DFT results

monoclinic Mo3Gd2O12 | HSE06, on the structure from r2SCAN, of the electrons alone, at long wavelengths | HSE06 birefringence 0.049 | HSE06 refractive index 1.970; vs experiment: Mo3Gd2O12 (phase not stated): refractive index 1.8545 (at 532.1 nm, least principal value)
BiSb (P63mc) | HSE06, on the structure from r2SCAN+rVV10, of the electrons alone, at long wavelengths | HSE06 birefringence 1.007 | HSE06 refractive index 3.292
SrTi(BO3)2 (R-3) | HSE06, on the structure from r2SCAN, of the electrons alone, at long wavelengths | HSE06 birefringence 0.196 | HSE06 refractive index 1.864
orthorhombic MoTeSe (Pnma, #62) | HSE06, on the structure from r2SCAN+rVV10, of the electrons alone, at long wavelengths | HSE06 birefringence 1.501 | HSE06 refractive index 3.645
cubic Ti2Gd2O7 (Fd-3m, #227) | HSE06, on the structure from r2SCAN, of the electrons alone, at long wavelengths | HSE06 birefringence 0.000 | HSE06 refractive index 2.233; vs experiment: Ti2Gd2O7 (Fd-3m): refractive index 2.34 (film, approximate)
monoclinic CsSbP2O7 (C2, #5) | HSE06, on the structure from r2SCAN, of the electrons alone, at long wavelengths | HSE06 birefringence 0.092 | HSE06 refractive index 1.607
triclinic HgCaSr2B4O10 (P-1, #2) | HSE06, on the structure from r2SCAN, of the electrons alone, at long wavelengths | HSE06 birefringence 0.123 | HSE06 refractive index 1.693
Ti2Sn3O10 (Pca21) | HSE06, on the structure from r2SCAN, of the electrons alone, at long wavelengths | HSE06 birefringence 0.010 | HSE06 refractive index 2.126
orthorhombic RhPS (Pca21, #29) | HSE06, on the structure from r2SCAN+rVV10, of the electrons alone, at long wavelengths | HSE06 birefringence 0.031 | HSE06 refractive index 3.666
La2Ti4O11 (P63) | HSE06, on the structure from r2SCAN, of the electrons alone, at long wavelengths | HSE06 birefringence 0.080 | HSE06 refractive index 2.290
monoclinic LiAsP2O7 (C2, #5) | HSE06, on the structure from r2SCAN, of the electrons alone, at long wavelengths | HSE06 birefringence 0.079 | HSE06 refractive index 1.780
monoclinic KAsP2O7 (P21/c, #14) | HSE06, on the structure from r2SCAN, of the electrons alone, at long wavelengths | HSE06 birefringence 0.182 | HSE06 refractive index 1.546
Li3Ti4Pd2Pt2In3Sn (Cm) | HSE06, on the structure from r2SCAN+rVV10, of the electrons alone, at long wavelengths | HSE06 birefringence 0.012 | HSE06 refractive index 4.479
Sn4Si2Se3S5 (P1) | HSE06, on the structure from r2SCAN+rVV10, of the electrons alone, at long wavelengths | HSE06 birefringence 0.222 | HSE06 refractive index 2.792
hexagonal AlN (P63mc, #186) | HSE06, on the structure from r2SCAN, of the electrons alone, at long wavelengths | HSE06 birefringence 0.150 | HSE06 refractive index 1.863; vs experiment: AlN (wurtzite, P63mc): refractive index 2.15 (300 K, infrared)
rhombohedral AlLaF6 (R-3m, #166) | HSE06, on the structure from r2SCAN, of the electrons alone, at long wavelengths | HSE06 birefringence 0.015 | HSE06 refractive index 1.548